Computed values

We ran DFT-PBEsol on HgMgSeTe3Zn2 (Cm) and found that its bulk elastic modulus is 46 GPa.

When Pt2ScSi2 (I4/mmm) is calculated with HISS, the calculated band-gap energy is 0.00 eV.